DFT results

r2SCAN+rVV10 run on cubic MnRb2I6 (space group Fm-3m), (111) facet, 6.4-Å-thick slab finished: γ_surf = 0.15 J/m2
MS-B86bl run on tetragonal SnNi2Y2 (space group P4/mbm), (100) facet, 10.9-Å-thick slab finished: density of states N(E) averaged over approximately EF ± 0.2 eV = 0.541 states/eV per atom
DFT-PBEsol run on Mg2NbPd3 (space group P4/mmm), (110) surface, 4.1 Å film finished: density of states N(E) averaged over approximately EF ± 0.2 eV = 0.801 states/eV per atom
r2SCAN+D3(BJ)+SOC run on La2IrGe3 (space group P6/mmm), Ru substituting for Ir, 1 in 4 finished: density of states N(E) averaged over approximately EF ± 0.4 eV = 0.443 states/eV per atom